Q: What does HISS give for a Si dangling bond with mixed back-bonding (two O, one Si) near SiO2-covered Si(110) (1.4 Å into the amorphous SiO2 from interface 1, total charge 0, reaction: Si• + NH3 → Si-NH2 + H) (remark: one path at one site in one model; the released atom ends up bonded, not free; an end point may not be fully relaxed; more than one step, with one saddle converged; not checked against measurements)?
A: The ΔE‡ (forward) is 0.20 eV.

Task: estimate the ωB97M-V//ωB97X-D3(BJ) result for the gas-phase dissociative electron attachment e⁻ + Sn(NMe2)2 → Sn(NMe2) + NMe2⁻ (remark: not checked against measurements).
Answer: thermodynamic energy threshold E_thr at 0 K 2.05 eV

Task: estimate the r2SCAN (VASP) result for B substituting for C at an intrinsic stacking fault (ISF) on (111) in SiC (carborundum) (F-43m) (charge state -1).
Answer: boron Bader net charge at the nearest site to the fault plane -2.6 e, minimum B–Si separation for the site nearest the fault plane 1.906 angstrom, distance of the B atom from its nominal position when occupying the site nearest the fault plane 0.00 angstrom, QTAIM charge of B at a site remote from the fault -2.6 e, minimum B–Si distance far from the fault plane 1.906 angstrom and off-center displacement of B far from the fault 0.00 angstrom

Task: estimate the ωB97M-V/SMD//B3LYP-D4 result for the aqueous cleavage of the Si-O bond of Si(OH)-O at a corner of the prism Si6O9, on the edge between its two triangles, whose other corners bear H (a cluster model of SiO2) by water (helped by H3PO4) (extra explicit waters: 3, etchant: 1 M, mechanism: associative) (remark: this method missed its lab check).
Answer: ΔE‡_elec(gas) contribution to ΔG‡ (25 °C) 6.4 kJ mol⁻¹, continuum solvation term of the activation Gibbs energy ΔG‡ at 25 °C 34.6 kJ mol⁻¹, zero-point energy contribution to the Gibbs free energy of activation at 25 °C -2.4 kJ mol⁻¹, thermal enthalpy component of the free energy barrier at 25 °C -4.4 kJ mol⁻¹ and −TΔS contribution to ΔG‡ at 25 °C 68.3 kJ mol⁻¹

Q: What does HSE06 on r2SCAN geometries give for an O atom (bonded to 1 In, 1 Ga and 1 Zn at 1.82 to 2.03 Å) in amorphous InGaZnO4 quenched at 3 K/ps (defect-free quenched configuration #2) (remark: such values missed their lab check; a learned potential made the glass)?
A: The C_Q (e²qQ/h) of ¹⁷O is 5.66 MHz.

Task: estimate the PBEsol + a Boltzmann size-effect model result for CuS2 (copper disulphide) (Pnnm) (grain-boundary-free, perfectly rough surfaces (p = 0), orientationally averaged) (remark: not checked against measurements; its bulk resistivity comes from a calculation that missed its lab check).
Answer: 295 K resistivity of a square nanowire, 5 nm × 5 nm cross-section 44.8 μΩ-cm, 295 K resistivity of a square nanowire, 10 nm × 10 nm cross-section 31.9 μΩ-cm, 295 K resistivity of a square nanowire, 20 nm × 20 nm cross-section 25.6 μΩ-cm and 295 K resistivity of a square nanowire, 50 nm × 50 nm cross-section 22.1 μΩ-cm

Task: estimate the transition-state theory on HSE06-D3(BJ)//r2SCAN+rVV10 with a CCSD(T) cluster correction result for the reaction SiH3CH3(g) + H* → SiH2CH3* + H2(g) (exchange with a surface group; the two bonds swap partners) at a surface Ge atom next to Si on H-saturated Si(001)-(2×1) surface (2.36 nm² supercell) (remark: not checked against measurements).
Answer: log10 of the pseudo-first-order rate constant (s⁻¹) for reaction of a free site with the gas at 1 Torr and 400 °C -12.8, log10 of the pseudo-first-order rate constant (s⁻¹) for reaction of a free site with the gas at 1 Torr and 600 °C -9.0, log10 of the pseudo-first-order rate constant (s⁻¹) for reaction of a free site with the gas at 1 Torr and 800 °C -6.6, log10 of the pseudo-first-order rate constant (s⁻¹) for reaction of a free site with the gas at 1 Torr and 1000 °C -4.9, common logarithm of the rate coefficient in s⁻¹ for reaction from the adsorbed state at T = 400 °C -4.8 and common logarithm of the rate coefficient in s⁻¹ for reaction from the adsorbed state at T = 600 °C -0.6

Task: estimate the transition-state theory on optB88-vdW//r2SCAN+rVV10 result for the reaction [C4H4N]* + MoCl5 → Cl* + [C4H4N]MoCl4 at a full inhibitor layer of pyrrole (bound by pyrrole + OH* → C4H4N* + H2O; 2.7 per nm²) on amorphous Al2O3 surface with an OH density of 7.2 nm⁻² (A = 1.11 nm², P = 10 Pa) (remark: not checked against measurements; from a constrained structure, not a true saddle; one patch of a glass that a learned potential made; the slab has a lower form; with estimated vibrations).
Answer: log10 of the forward rate constant from the adsorbed state (s⁻¹) at 400 °C -0.3